Calculated properties

Task: estimate the transition-state theory on optB88-vdW//r2SCAN+rVV10 result for MoO2Cl2 adsorbed on a full inhibitor layer of octylphosphonic acid (bound by OctPO3H2 → PC8H18O3* + ½ H2; 5.9 per nm²), less one molecule per cell, on clean molybdenum (110) surface (1.54 nm² surface unit cell, gas-phase pressure of 10 Pa) (remark: not checked against measurements; it binds more strongly between the inhibitors; the reference layer relaxed to a lower form; with estimated vibrations).
Answer: base-10 logarithm of the equilibrium fractional coverage of the intact adsorbate at 400 °C, without reactions -6.0

Task: estimate the transition-state theory on optB88-vdW//r2SCAN+rVV10 result for the reaction [C6H5O]* + HfCl4 → Cl* + [C6H5O]HfCl3 at a full inhibitor layer of phenol (bound by phenol → C6H5O* + ½ H2; 4.7 per nm²), less one molecule per cell, on clean copper (111) surface (1.48 nm² surface unit cell, gas-phase pressure of 10 Pa) (remark: not checked against measurements; no saddle was found; the products lie above the transition state; with estimated vibrations).
Answer: log10(net TOF / s⁻¹) at 150 °C, without competing reactions 4.2, log10(net TOF / s⁻¹) at 250 °C, without competing reactions 4.1 and log10(net TOF / s⁻¹) at 350 °C, without competing reactions 4.1